DFT results

At the PET-MAD-S 1.6+D3(BJ) (machine-learned potential) level, InTeF [P1̄] shows a V/N of 25.6 Å³ per atom. At the r²SCAN level, Nb₃Au₂ [I4/mmm] shows a D(E) averaged from about 0.2 eV below to about 0.2 eV above E_F of 0.660 states/eV per atom, a VRH shear modulus G of 60.44 GPa, an E_VRH of 163.6 GPa, an elastic tensor component C11 of 253.1 GPa, an elastic tensor component C12 of 163.7 GPa and an elastic tensor component C13 of 139.5 GPa.